Simulation summary

SiCl₂OCH₃ adsorbate on the Si termination of HfSi(210) (axis convention b < c < a) by rev-vdW-DF2 -> longest Si-Cl bond length within the adsorbate 2.33 Å